Calculated properties

Compound  Symmetry  Functional  Mean Bader charge (Mg) [e]  Mean Bader charge (Pd) [e]  Mean Bader charge (Ag) [e]
orthorhombic Mg$_{3}$PdAg  Cmcm  DFT (r2SCAN)  1.43  -2.47  -1.82